DFT results

The 119Sn Mössbauer spectrum of Ta5Nb4Sn2 in P-1 was studied in DFT (r2SCAN), where its isomer shift against CaSnO3 or SnO2 (Sn) equals 1.73 mm/s, its quadrupole splitting (Sn) equals -1.39 mm/s, its field gradient Vzz (Sn) equals 15.8 ×10²¹ V/m² and its field gradient's asymmetry (Sn) equals 0.61.
The 119Sn Mössbauer spectrum of SnAs2O4 in P21/c was studied in DFT (r2SCAN), where its isomer shift against CaSnO3 or SnO2 (Sn) equals 3.44 mm/s, its quadrupole splitting (Sn) equals 1.93 mm/s, its field gradient Vzz (Sn) equals -22.9 ×10²¹ V/m² and its field gradient's asymmetry (Sn) equals 0.29.
Within DFT (r2SCAN), the 119Sn Mössbauer spectrum of YCuSn in Pnma is found to have an isomer shift against CaSnO3 or SnO2 (Sn) of 1.63 mm/s, a quadrupole splitting (Sn) of -0.50 mm/s, a field gradient Vzz (Sn) of 6.00 ×10²¹ V/m² and a field gradient's asymmetry (Sn) of 0.26.
The 119Sn Mössbauer spectrum of Ag2Sn in I4/mmm was studied in DFT (r2SCAN), where its isomer shift against CaSnO3 or SnO2 (Sn) equals 2.37 mm/s, its quadrupole splitting (Sn) equals 1.08 mm/s, its field gradient Vzz (Sn) equals -13.0 ×10²¹ V/m² and its field gradient's asymmetry (Sn) equals 0.00.
The 119Sn Mössbauer spectrum of Ba2AlSn2 in Ibam was studied in DFT (r2SCAN), where its isomer shift against CaSnO3 or SnO2 (Sn) equals 2.06 mm/s, its quadrupole splitting (Sn) equals -0.45 mm/s, its field gradient Vzz (Sn) equals 5.21 ×10²¹ V/m² and its field gradient's asymmetry (Sn) equals 0.51.
Within r²SCAN+rVV10, the 119Sn Mössbauer spectrum of AuScSnSe3 in Pnma is found to have an isomer shift against CaSnO3 or SnO2 (Sn) of 3.21 mm/s, a quadrupole splitting (Sn) of -1.12 mm/s, a field gradient Vzz (Sn) of 12.8 ×10²¹ V/m² and a field gradient's asymmetry (Sn) of 0.60.
The 119Sn Mössbauer spectrum of ZrPd8Sn2 in C2/m was studied in DFT (r2SCAN), where its isomer shift against CaSnO3 or SnO2 (Sn) equals 1.60 mm/s, its quadrupole splitting (Sn) equals -0.91 mm/s, its field gradient Vzz (Sn) equals 9.88 ×10²¹ V/m² and its field gradient's asymmetry (Sn) equals 0.82.
The 119Sn Mössbauer spectrum of Sn(SeO3)2 in Pa-3 was studied in DFT (r2SCAN), where its isomer shift against CaSnO3 or SnO2 (Sn) equals 0.00 mm/s, its quadrupole splitting (Sn) equals -0.08 mm/s, its field gradient Vzz (Sn) equals 1.02 ×10²¹ V/m² and its field gradient's asymmetry (Sn) equals 0.00.
Within DFT (r2SCAN), the 119Sn Mössbauer spectrum of AgAuSn6 in R-3 is found to have an isomer shift against CaSnO3 or SnO2 (Sn) of 2.60 mm/s, a quadrupole splitting (Sn) of 0.49 mm/s, a field gradient Vzz (Sn) of -5.87 ×10²¹ V/m² and a field gradient's asymmetry (Sn) of 0.13.
Within r²SCAN+rVV10, the 119Sn Mössbauer spectrum of Rb2SnSb in Pbcm is found to have an isomer shift against CaSnO3 or SnO2 (Sn) of 2.49 mm/s, a quadrupole splitting (Sn) of -1.00 mm/s, a field gradient Vzz (Sn) of 11.2 ×10²¹ V/m² and a field gradient's asymmetry (Sn) of 0.69.
Within r²SCAN+rVV10, the 119Sn Mössbauer spectrum of Cs2SnAs2 in Ibam is found to have an isomer shift against CaSnO3 or SnO2 (Sn) of 1.74 mm/s, a quadrupole splitting (Sn) of 0.06 mm/s, a field gradient Vzz (Sn) of -0.70 ×10²¹ V/m² and a field gradient's asymmetry (Sn) of 0.45.
The 119Sn Mössbauer spectrum of TiCoSn in Pnma was studied in DFT (r2SCAN), where its isomer shift against CaSnO3 or SnO2 (Sn) equals 1.57 mm/s, its quadrupole splitting (Sn) equals -0.63 mm/s, its field gradient Vzz (Sn) equals 7.60 ×10²¹ V/m² and its field gradient's asymmetry (Sn) equals 0.12.
The 119Sn Mössbauer spectrum of Pt3SnBi5 in P2/m was studied in r²SCAN+rVV10, where its isomer shift against CaSnO3 or SnO2 (Sn) equals 2.09 mm/s, its quadrupole splitting (Sn) equals 1.03 mm/s, its field gradient Vzz (Sn) equals -11.3 ×10²¹ V/m² and its field gradient's asymmetry (Sn) equals 0.77.
The 119Sn Mössbauer spectrum of In4SnS4 in Pa-3 was studied in r²SCAN+rVV10, where its isomer shift against CaSnO3 or SnO2 (Sn) equals 1.86 mm/s, its quadrupole splitting (Sn) equals 0.01 mm/s, its field gradient Vzz (Sn) equals -0.112 ×10²¹ V/m² and its field gradient's asymmetry (Sn) equals 0.00.
The 119Sn Mössbauer spectrum of KPuSn2F8 in P-1 was studied in DFT (r2SCAN), where its isomer shift against CaSnO3 or SnO2 (Sn) equals 3.78 mm/s, its quadrupole splitting (Sn) equals 1.83 mm/s, its field gradient Vzz (Sn) equals -22.0 ×10²¹ V/m² and its field gradient's asymmetry (Sn) equals 0.21.
The 119Sn Mössbauer spectrum of La2SnAs in Cmcm was studied in r²SCAN+rVV10, where its isomer shift against CaSnO3 or SnO2 (Sn) equals 1.99 mm/s, its quadrupole splitting (Sn) equals 1.63 mm/s, its field gradient Vzz (Sn) equals -19.6 ×10²¹ V/m² and its field gradient's asymmetry (Sn) equals 0.01.
The 119Sn Mössbauer spectrum of Mg2Rh3Sn in Cmmm was studied in DFT (r2SCAN), where its isomer shift against CaSnO3 or SnO2 (Sn) equals 1.27 mm/s, its quadrupole splitting (Sn) equals -0.57 mm/s, its field gradient Vzz (Sn) equals 6.58 ×10²¹ V/m² and its field gradient's asymmetry (Sn) equals 0.47.
The 119Sn Mössbauer spectrum of Ca2AuSn in P4/mmm was studied in DFT (r2SCAN), where its isomer shift against CaSnO3 or SnO2 (Sn) equals 2.13 mm/s, its quadrupole splitting (Sn) equals -1.35 mm/s, its field gradient Vzz (Sn) equals 16.3 ×10²¹ V/m² and its field gradient's asymmetry (Sn) equals 0.00.
Within DFT (r2SCAN), the 119Sn Mössbauer spectrum of Zr2V2SnSi in P4mm is found to have an isomer shift against CaSnO3 or SnO2 (Sn) of 1.69 mm/s, a quadrupole splitting (Sn) of 0.04 mm/s, a field gradient Vzz (Sn) of -0.42 ×10²¹ V/m² and a field gradient's asymmetry (Sn) of 0.00.
The 119Sn Mössbauer spectrum of Rh5Zn2Sn in I4/mmm was studied in DFT (r2SCAN), where its isomer shift against CaSnO3 or SnO2 (Sn) equals 1.33 mm/s, its quadrupole splitting (Sn) equals 0.19 mm/s, its field gradient Vzz (Sn) equals -2.35 ×10²¹ V/m² and its field gradient's asymmetry (Sn) equals 0.00.
Within DFT (r2SCAN), the 119Sn Mössbauer spectrum of YAl4Sn in F-43m is found to have an isomer shift against CaSnO3 or SnO2 (Sn) of 2.56 mm/s and a quadrupole splitting (Sn) of 0.00 mm/s.
The 119Sn Mössbauer spectrum of PdSnTe in Pbca was studied in DFT (r2SCAN), where its isomer shift against CaSnO3 or SnO2 (Sn) equals 2.24 mm/s, its quadrupole splitting (Sn) equals 1.27 mm/s, its field gradient Vzz (Sn) equals 13.3 ×10²¹ V/m² and its field gradient's asymmetry (Sn) equals 0.99.
Within DFT (r2SCAN), the 119Sn Mössbauer spectrum of Au3SnP7 in P21/m is found to have an isomer shift against CaSnO3 or SnO2 (Sn) of 1.81 mm/s, a quadrupole splitting (Sn) of 0.73 mm/s, a field gradient Vzz (Sn) of -8.71 ×10²¹ V/m² and a field gradient's asymmetry (Sn) of 0.33.
Within DFT (r2SCAN), the 119Sn Mössbauer spectrum of Y3RhGa3Sn2 in P-62m is found to have an isomer shift against CaSnO3 or SnO2 (Sn) of 1.83 mm/s, a quadrupole splitting (Sn) of 1.45 mm/s, a field gradient Vzz (Sn) of -17.5 ×10²¹ V/m² and a field gradient's asymmetry (Sn) of 0.00.
Within DFT (r2SCAN), the 119Sn Mössbauer spectrum of PdPtAgSn in F-43m is found to have an isomer shift against CaSnO3 or SnO2 (Sn) of 1.39 mm/s and a quadrupole splitting (Sn) of 0.00 mm/s.
The 119Sn Mössbauer spectrum of Sn2P2Se6 in P21/c was studied in r²SCAN+rVV10, where its isomer shift against CaSnO3 or SnO2 (Sn) equals 3.80 mm/s, its quadrupole splitting (Sn) equals 0.60 mm/s, its field gradient Vzz (Sn) equals -6.99 ×10²¹ V/m² and its field gradient's asymmetry (Sn) equals 0.52.
Within DFT (r2SCAN), the 119Sn Mössbauer spectrum of CaLa2CoSn in P4/mmm is found to have an isomer shift against CaSnO3 or SnO2 (Sn) of 1.85 mm/s, a quadrupole splitting (Sn) of -0.16 mm/s, a field gradient Vzz (Sn) of 1.95 ×10²¹ V/m² and a field gradient's asymmetry (Sn) of 0.00.
The 119Sn Mössbauer spectrum of Cs2BeSnSe4 in Fddd was studied in r²SCAN+rVV10, where its isomer shift against CaSnO3 or SnO2 (Sn) equals 1.43 mm/s, its quadrupole splitting (Sn) equals 0.17 mm/s, its field gradient Vzz (Sn) equals -2.09 ×10²¹ V/m² and its field gradient's asymmetry (Sn) equals 0.13.
Within r²SCAN+rVV10, the 119Sn Mössbauer spectrum of Sc2SnSe4 in C2/m is found to have an isomer shift against CaSnO3 or SnO2 (Sn) of 3.93 mm/s, a quadrupole splitting (Sn) of 0.27 mm/s, a field gradient Vzz (Sn) of -3.21 ×10²¹ V/m² and a field gradient's asymmetry (Sn) of 0.34.
The 119Sn Mössbauer spectrum of NaScSnCl6 in P-31c was studied in r²SCAN+rVV10, where its isomer shift against CaSnO3 or SnO2 (Sn) equals 4.37 mm/s, its quadrupole splitting (Sn) equals -0.04 mm/s, its field gradient Vzz (Sn) equals 0.47 ×10²¹ V/m² and its field gradient's asymmetry (Sn) equals 0.00.
Within r²SCAN+rVV10, the 119Sn Mössbauer spectrum of Li2HgSnSe4 in I-42m is found to have an isomer shift against CaSnO3 or SnO2 (Sn) of 1.54 mm/s, a quadrupole splitting (Sn) of 0.14 mm/s, a field gradient Vzz (Sn) of -1.68 ×10²¹ V/m² and a field gradient's asymmetry (Sn) of 0.00.
Within r²SCAN+rVV10, the 119Sn Mössbauer spectrum of stannite Cu2CdSnTe4 is found to have an isomer shift against CaSnO3 or SnO2 (Sn) of 2.06 mm/s, a quadrupole splitting (Sn) of 0.09 mm/s, a field gradient Vzz (Sn) of -1.04 ×10²¹ V/m² and a field gradient's asymmetry (Sn) of 0.00.